{"compound": "rocksalt magnesia", "system": "B_Mg-H_i, q = 0", "method": "DFT-r2SCAN", "remark": "such values missed their lab check, which had only other elements", "initial-state Mg 2p BE shift vs. the perfect crystal (avg. of 5 atoms, 2.9 Å from defect center) [eV]": 0.10, "initial-state Mg 2p BE shift vs. the perfect crystal (avg. of 3 atoms, 3.0 Å from defect center) [eV]": -0.23, "initial-state Mg 2p BE shift vs. the perfect crystal (avg. of 2 atoms, 4.4 Å from defect center) [eV]": -0.53}